Computed values

| Compound | Space group | Case | Theory | Result |
|---|---|---|---|---|
| Cr$_2$Li$_4$O$_7$Ru | No. 1 | - | r2SCAN+rVV10 | magnetic moment 0.3 μB/atom |
| cubic perovskite potassium vanadium trifluoride | - | start: r²SCAN | G₀W₀@r2SCAN | G₀W₀(r²SCAN) bandgap 4.83 eV; minimum spin-conserving direct band gap (r2SCAN+G0W0) 4.99 eV; CBM spin splitting (G0W0, r²SCAN starting point) 0.00 eV; exchange splitting of the valence band maximum from G₀W₀ on top of r²SCAN 0.00 eV |
| CrFO | No. 92 | - | r2SCAN+rVV10 | largest local moment 2.27 Bohr magnetons; magnetisation μ$_{0M}$ 0.00 T; min(E$_{non}$-FM) − E$_{FM}$ -17.6 meV per magnetic atom |
| zircon-type yttrium chromate(V) | - | transition: Curie | r2SCAN+U fit to orders | mean-field T$_C$ from exchange constants fitted to the energies of magnetic configurations 60 K; Curie–Weiss temperature Θ$_{CW}$ from exchange parameters fitted to magnetic orderings 60 K; magnon bandwidth W from a fit to the energies of magnetic configurations 59 meV; spin stiffness D (fit to magnetic orderings) 89 meV Å² |
| CCa$_2$N$_2$Te | No. 10 | - | a fit to the RPA's screening (on r2SCAN's bands) | inverse screening length μ 1.26 Å⁻¹ |
| CeFe3Rh12 | I4/mmm | - | r²SCAN | volume 14 Å³/atom |
| Rb2KRhF6 | #225 | - | r²SCAN | modulus of elasticity in shear 17 GPa; modulus of elasticity 44 GPa |
| B$_2$Mg$_3$N$_4$ | No. 199 | - | HSE | calculated band gap E$_g$ 4.7 eV |